atomic Br on the mixed N/Ti-terminated TiN(100) surface; rev-vdW-DF2; shortest Br-Ti distance (adsorbate Br, surface Ti): 2.54 angstrom